Task: estimate the HSE06 result for the (31-2) surface of Ge5Te4Se in C2/m (ending in Ge5Te4Se over Ge5Te4Se, from the bulk band edges).
Answer: electron affinity 3.75 eV

Task: estimate the HSE06 result for Si on La's site next to a vacancy of O in hexagonal La2O3 in P-3m1.
Answer: binding energy (positive if they attract) (Fermi level at the host's own trapped hole's level) 0.31 eV, binding energy (positive if they attract) (Fermi level at mid-gap) 0.31 eV and binding energy (positive if they attract) (between neutral defects) 0.41 eV